DFT results

PBEsol run on KBC in P63/mmc finished: extinction coefficient at 193 nm = 0.965
sX-LDA run on tetragonal HgGaS₂ in I4/mcm finished: computed band gap = 0.0 eV